[PBEsol] iron cobalt silicide (FeCoSi) in P-62m, No. 189, (10-10) face, film 10.1 angstroms in thickness: mean distance to the nearest neighbour = 2.264 Å, distance between the film's outermost nuclei = 8.636 Å, shortest distance between two atoms = 2.213 Å
[r2SCAN] YNbSn intermetallic in P4/nmm, No. 129, (100) face, film 6.2 angstroms in thickness: mean distance to the nearest neighbour = 2.904 Å, distance between the film's outermost nuclei = 4.444 Å, shortest distance between two atoms = 2.721 Å
[HSE06] sodium aluminum selenide (NaAlSe2) in C2/m, No. 12, (001) face, film 5.6 angstroms in thickness: mean distance to the nearest neighbour = 2.435 Å, distance between the film's outermost nuclei = 4.359 Å, shortest distance between two atoms = 2.203 Å
[HSE06+D3] indium sulfide (In2S3) in Cm, No. 8, two-dimensional crystal, layer count 1: mean distance to the nearest neighbour = 2.494 Å, height between the outermost atoms = 6.056 Å, lattice constant a = 3.781 Å, lattice constant b = 6.688 Å
[r2SCAN] ScHfNi intermetallic in Pnma, No. 62, (001) face, film 11.4 angstroms in thickness: mean distance to the nearest neighbour = 2.487 Å, distance between the film's outermost nuclei = 10.29 Å, shortest distance between two atoms = 2.400 Å
[r2SCAN] tin mercury sulfide (SnHgS2) in P-1, No. 2, (110) face, film 9.2 angstroms in thickness: mean distance to the nearest neighbour = 2.506 Å, distance between the film's outermost nuclei = 8.842 Å, shortest distance between two atoms = 2.434 Å
[HSE06] Sr2Cu2ZnO2S2 in I4/mmm, (100) surface, 4.0 Å film: mean distance to the nearest neighbour = 2.209 Å, distance between the film's outermost nuclei = 5.799 Å, shortest distance between two atoms = 2.002 Å
[r2SCAN] Mo3Ge2Si4(101) surface in I4/mmm, No. 139, film 9.6 angstroms in thickness: mean distance to the nearest neighbour = 2.573 Å, distance between the film's outermost nuclei = 9.165 Å, shortest distance between two atoms = 2.502 Å
[HSE06] cesium lithium bromide (Cs2Li3Br5) in C2/m, No. 12, (010) face, film 6.5 angstroms in thickness: mean distance to the nearest neighbour = 2.680 Å, distance between the film's outermost nuclei = 4.771 Å, shortest distance between two atoms = 2.378 Å
[r2SCAN] YbSn3 in Pm-3m, (111) surface, 10.7 Å film: mean distance to the nearest neighbour = 3.219 Å, distance between the film's outermost nuclei = 8.074 Å, shortest distance between two atoms = 3.202 Å
[PBEsol] ZrAu2Ga, (110) film, about 9 Å thick, with Ag for the outermost Au: mean distance to the nearest neighbour = 2.815 Å, height between the outermost atoms = 7.730 Å, distance from a replaced site to the nearest atom of the rest of the film = 2.872 Å
[r2SCAN] Ti5Si in R32, (10-10) surface, 5.7 Å film: mean distance to the nearest neighbour = 2.653 Å, distance between the film's outermost nuclei = 4.492 Å, shortest distance between two atoms = 2.595 Å
[r2SCAN+D3(BJ)] Na2ZrCl6 in R-3, sheet, 4 layers: mean distance to the nearest neighbour = 2.545 Å, height between the outermost atoms = 19.97 Å, mean spacing of the layers = 5.709 Å
[r2SCAN] Co2Pt6Ni intermetallic in Fmmm, No. 69, (010) face, film 16.8 angstroms in thickness: mean distance to the nearest neighbour = 2.597 Å, distance between the film's outermost nuclei = 14.90 Å, shortest distance between two atoms = 2.580 Å
[r2SCAN] magnesium scandium nitride (Mg2Sc6N) in Fm-3m, No. 225, (111) face, film 10.4 angstroms in thickness: mean distance to the nearest neighbour = 2.426 Å, distance between the film's outermost nuclei = 7.891 Å, shortest distance between two atoms = 2.180 Å
[PBEsol] MgCo4Ga3 intermetallic in R-3m, No. 166, (11-20) face, film 10.1 angstroms in thickness: mean distance to the nearest neighbour = 2.417 Å, distance between the film's outermost nuclei = 8.917 Å, shortest distance between two atoms = 2.365 Å
[PBEsol] Ba2PtAuAl4, (010) film, about 8 Å thick (on the ordered crystal's own axes), with Ga for the outermost Al: mean distance to the nearest neighbour = 2.701 Å, height between the outermost atoms = 6.577 Å, distance from a replaced site to the nearest atom of the rest of the film = 2.526 Å
[PBEsol] CoNi4Cu in P4/mmm, (101) surface, 9.6 Å film: mean distance to the nearest neighbour = 2.390 Å, distance between the film's outermost nuclei = 8.515 Å, shortest distance between two atoms = 2.324 Å
[PBEsol] Nb2Au intermetallic, (100)-cut slab, ~8 Å thick, outermost Nb replaced by W: mean distance to the nearest neighbour = 2.695 Å, height between the outermost atoms = 6.992 Å, distance from a replaced site to the nearest atom of the rest of the film = 2.553 Å
[r2SCAN] Y2NO(10-10) surface in R-3m, No. 166, film 9.8 angstroms in thickness: mean distance to the nearest neighbour = 2.274 Å, distance between the film's outermost nuclei = 8.870 Å, shortest distance between two atoms = 2.090 Å
[r2SCAN] strontium cobalt antimonide (SrCo2Sb2) in I4/mmm, No. 139, (100) face, film 8.6 angstroms in thickness: mean distance to the nearest neighbour = 2.632 Å, distance between the film's outermost nuclei = 7.930 Å, shortest distance between two atoms = 2.491 Å
[PBEsol] yttrium gallium silicide (Y2GaSi2), (100)-cut slab, thickness ≈ 8 Å, indices referred to the ordered cell, Tb substituted for the outermost Y: mean distance to the nearest neighbour = 2.657 Å, height between the outermost atoms = 6.204 Å, distance from a replaced site to the nearest atom of the rest of the film = 2.894 Å
[r2SCAN] magnesium hafnium carbide (MgHf2C) in R-3m, No. 166, (11-20) face, film 8.1 angstroms in thickness: mean distance to the nearest neighbour = 2.418 Å, distance between the film's outermost nuclei = 6.445 Å, shortest distance between two atoms = 2.098 Å
[r2SCAN] barium strontium fluoride (BaSrF2) in R-3m, No. 166, (11-20) face, film 11.0 angstroms in thickness: mean distance to the nearest neighbour = 2.459 Å, distance between the film's outermost nuclei = 8.902 Å, shortest distance between two atoms = 2.358 Å